ordered Ga0.8Al0.2P (R3m) | r2SCAN meta-GGA (remark: without LO-TO splitting) | highest optical phonon frequency at Γ 459 cm^-1